Simulation summary

| crystal | symmetry | functional | computed minimum direct energy gap [eV] |
|---|---|---|---|
| Hg2Cd4S3Se3 | P3m1 | GW (G0W0 from r2SCAN) | 0.792 |
| C<sub>21</sub>H<sub>12</sub>OS<sub>2</sub> | P2/c | DSH | 2.414 |